CoRuSi2 in P4/mmm, No. 123, (110) face, 8.2 Å thick by PET-OMat-S (machine-learned potential) → E_surf 1.1 J/m2
PtPdGe2 in Pmn21, (010) surface, 5.8 Å film by DFT-PBE → E_surf 1.2 J/m2
WTe2 in Pmn2_1, No. 31 by DFT (LDA) (remark: doubtful: it includes the strain energy of another functional's geometry) → formation enthalpy -0.1 eV/atom [observed: formation enthalpy -38 kJ/mol (single crystal, 298.15 K, fluorine combustion calorimetry)]
Al3BN4 in P-43m, No. 215 by PW91 → E_mix (ref. BN and AlN, both F-43m) 216.8 meV per atom
GaIn2As2Sb in P3m1, No. 156, neutral Sb_Ga center (next to 3 As and 1 Sb), 36-atom simulation cell, with respect to the elemental phases by DFT (LDA) (remark: doubtful: it includes the strain energy of another functional's geometry) → E_form 1.3 eV
C15 CaAl2 in Fd-3m, neutral Ca-on-Al antisite, 24-atom cell, Al-rich by DFT-PBEsol → E_form 2.5 eV
Sc2AlN3 in C2/m by LAK (remark: doubtful: it includes the strain energy of another functional's geometry) → formation enthalpy -1.7 eV/atom
In2PN in P-4m2, No. 115 by PET-MAD-S 1.6 (machine-learned potential) → Hill-averaged shear modulus G_H 36.21 GPa, isotropic Young's modulus in the Voigt–Reuss–Hill (VRH) scheme 95.96 GPa, E_mix (ref. InP and InN, both F-43m) 142.9 meV per atom, ν_H 0.325, polycrystalline longitudinal sound velocity 4.971 km/s, transverse acoustic velocity v_T in polycrystalline form 2.530 km/s
Sr2Na2CS in P-6, No. 174, neutral C_i center, cell size N_atoms = 36 by DFT-PBEsol (remark: doubtful) → net magnetic moment of the simulation cell (spin only) 0.445 μ_B, largest on-site spin moment 0.046 μ_B
ZnHgSeTe in R3m, No. 160, (11-20) face, 8.6 Å thick by DFT-HSE06 → calculated electronic band gap 1.7 eV
InAlSc4N6 in Cmmm, No. 65 by MACE-MPA-0 (machine-learned potential) → Hill-averaged shear modulus G_H 133.2 GPa, isotropic Young's modulus in the Voigt–Reuss–Hill (VRH) scheme 325.9 GPa, highest phonon frequency at q = 0 for the cell used in the calculation 601.1 cm-1
ZrTi3O8 in Pm by DFT-HSE06 → calculated widest DOS gap near the Fermi level E_F 4.556 eV, calculated occupied-unoccupied gap 4.556 eV
ZnCu, (110) slab, about 8 Å thick, with titanium in place of the outermost copper by DFT-PBE → work function Φ 4.5 eV
MnMgS2 in Cm, No. 8, (010) face, 5.5 Å thick by DFT-PBE (remark: not the ground state) → largest on-site spin moment 4.231 μ_B
niningerite (MgS), (001) face, 7.8 Å thick by HSE06@PBE → ionisation energy 6.2 eV
Ga2GeSiO7 in Cm, No. 8, (010) face, 8.2 Å thick by DFT-PBEsol → average nearest-neighbour interatomic distance 1.729 Å, film thickness measured between the outermost atomic centers 7.335 Å, shortest interatomic distance 1.616 Å